DFT results

r2SCAN-D4//ωB97X-D3(BJ) predicts that the bimolecular gas-phase abstraction step CF3 + SiH(CH3)3 → CHF3 + Si(CH3)3 has an enthalpy change of the reaction at 298 K of -43.4 kJ mol⁻¹.